According to HSE06 on r²SCAN geometries, an O atom (bonded to 1 In, 1 Ga and 1 Zn at 1.85 to 2.19 Å) in amorphous InGaZnO4 (cooled at 3 K/ps) (defect-free, quenched sample 8) (remark: such values missed their lab check; a learned potential made the glass) has an oxygen-17 quadrupolar coupling C_Q of 5.66 MHz.